P on a Si site at the Si-terminated NiSi$_2$(111)/Ti-terminated TiN(111) coincidence interface, substituting on the most compressed Si site, one solute atom per 0.88 nm², matched at 7:12 surface cells, rotated by 10.9°, TiN strained by -2.8% and -2.8%
functional: DFT-r2SCAN
remark: not checked against measurements; an idealized interface, with no sites tried inside the TiN
ΔE$_{seg}$ from a substitutional site in bulk NiSi$_2$ (negative = attractive): 0.01 eV